First-principles data

When the reaction Ir(acac)3* → Ir(acac)2* + acac* on Ir(111) precovered with 1.2 acac per nm² (1.61 nm² cell, acac: acetylacetonate) is calculated with harmonic transition-state theory on rev-vdW-DF2 (remark: this method missed its lab check on clean surfaces' barriers; the barrier may be far too high, as the path may not begin at the reactant's lowest pose; any barrier to entering the layer is left out; DFT didn't follow the whole path; may be too fast, as any rise to the separated fragments isn't counted), the log10 of the reactive sticking probability at 300 °C, assuming no blocking by the layer is -6.1.
We ran harmonic transition-state theory on RPBE//rev-vdW-DF2 on the reaction AlI* → Al* + I* on Al/Ni-terminated NiAl(110) precovered with 3.2 I per nm² (periodic surface cell of 0.94 square nanometres) (remark: the barrier may be too high, as the path starts above the reactants' lowest state; any barrier to entering the layer is left out; an earlier saddle may be higher) and found that its log10 of the reactive sticking probability at 300 °C, assuming no blocking by the layer is -0.9.
When the reaction O2* → 2 O* on Rh(111) precovered with 4.0 Cl per nm² (1.01 nm² cell) is calculated with harmonic transition-state theory on r2SCAN+rVV10//rev-vdW-DF2 (remark: the same calculation in rev-vdW-DF2 missed its lab check on clean surfaces' barriers; any barrier to entering the layer is left out; the slab's lower magnetic state isn't used), the log10 of the reactive sticking probability at 300 °C, assuming no blocking by the layer is 0.0.
We ran harmonic transition-state theory on RPBE//rev-vdW-DF2 on the reaction O2* → 2 O* on Ru(0001) precovered with 2.9 C2H5 per nm² (1.02 nm² cell) (remark: the layer rearranges into a higher form than its reference, and a lower one may exist; the search may have missed a lower arrangement of the layer; any barrier to entering the layer is left out; no saddle, as the path falls straight to the products) and found that its log10 of the reactive sticking probability at 300 °C, assuming no blocking by the layer is 0.0.
We ran harmonic transition-state theory on RPBE//rev-vdW-DF2 on the reaction HN(CH3)2* → N(CH3)2* + H* on Si-terminated tetragonal MoSi2(112) precovered with 2.4 N(CH3)2 per nm² (periodic surface cell of 1.24 square nanometres) (remark: any barrier to entering the layer is left out) and found that its log10 of the reactive sticking probability at 300 °C, assuming no blocking by the layer is -11.0.
When the reaction Mo((CH3)3CN)2(N(CH3)2)2* → Mo((CH3)3CN)(N(CH3)2)2* + (CH3)3CN* on Mo(110) precovered with 1.7 N(CH3)2 per nm² (1.75 nm² cell) is calculated with harmonic transition-state theory on RPBE//rev-vdW-DF2 (remark: may be too fast, as any rise to the separated fragments isn't counted), the log10 of the reactive sticking probability at 300 °C, assuming no blocking by the layer is -19.0.
We ran harmonic transition-state theory on rev-vdW-DF2 on AlH(CH3)2* → AlH(CH3)* + CH3* on acac-precovered, Al-terminated θ-CuAl2(001) (2.2 acac/nm²) (1.83 nm² cell, acac: acetylacetonate) (remark: this method missed its lab check on clean surfaces' barriers; the layer has a lower arrangement that the search missed; the surface itself rearranges; counts from the reactant's rearranged layer) and found that its log10 of the reactive sticking probability at 300 °C, assuming no blocking by the layer is 0.0.
We ran harmonic transition-state theory on rev-vdW-DF2 on RuO4(a) → RuO3(a) + O(a) on Al-terminated RuAl(100) predosed to a coverage of 22.3 Ru atoms/nm² (periodic surface cell of 1.07 square nanometres) (remark: this method missed its lab check on clean surfaces' barriers; the surface itself rearranges; the layer rearranges into a lower form than its reference; the layer is metastable; may be too fast, as any rise to the separated fragments isn't counted) and found that its log10 of the reaction probability per incident gas molecule at 300 °C is 0.0.